Simulation summary

When Sc substituting for W in W2C in P-31m (1 in 18) is calculated with r²SCAN, the lattice constant a is 5.228 Å, the lattice constant c is 4.782 Å, the mean distance from the doped site to its 3 nearest neighbours is 2.190 Å and the change in volume per atom is 0.887 %.

When the (11-20) facet of trigonal HgCdTe2 in P3m1 (11.5 Å slab) is calculated with r2SCAN+rVV10 (remark: doubtful: it includes the strain energy of another functional's geometry), the surface energy is 0.27 J/m².

When Fe incorporated on the Ni sublattice in tetragonal NiMnN2 in I-42d (1 of 8 replaced) is calculated with HSE12, the density of states within about 0.4 eV of the Fermi level is 0.351 states/eV per atom.

We ran HSE on monoclinic Al4In4P5Sb3 in Pm and found that its calculated widest gap near the Fermi level is 0.858 eV and its calculated gap between filled and empty levels is 0.858 eV.